SCl₂Br₂ (Pmmn) was studied in DFT-HSE06, where its theoretical minimum direct band gap equals 2.04 eV.
Within DFT-HSE06, rock-salt RbBr (Fm-3m) is found to have a theoretical minimum direct band gap of 5.53 eV. Experimentally, it has a band gap of 7.2 eV (NaCl structure).
RbSbO₂ (P2₁/m) was studied in HSE06+D3, where its theoretical minimum direct band gap equals 4.19 eV, its calculated density equals 4.94 g/cc and its formation energy with respect to competing phases equals 50 meV per atom.
PtSrP₂ (Cmcm) was studied in DFT-HSE06, where its theoretical minimum direct band gap equals 0.54 eV.
ordered K₁.₅Na₀.₅MoO₄ (P-3m1) was studied in DFT-HSE06, where its theoretical minimum direct band gap equals 6.26 eV, its calculated density equals 3.11 g/cc and its formation energy with respect to competing phases equals 4 meV per atom.
Within DFT-HSE06, CsSbO₃H₂ (P2₁/m) is found to have a theoretical minimum direct band gap of 4.69 eV, a theoretical energy gap including spin-orbit interaction of 4.68 eV, a calculated density of 3.97 g/cc and a formation energy with respect to competing phases of 17 meV per atom.
Within DFT-HSE06, BaSi2B2O8 (P-3) is found to have a theoretical minimum direct band gap of 7.13 eV.
Within DFT-HSE06, Ba2LuTaO6 (Fm-3m) is found to have a theoretical minimum direct band gap of 5.07 eV, a calculated density of 8.19 g/cc and a formation energy with respect to competing phases of -89 meV per atom.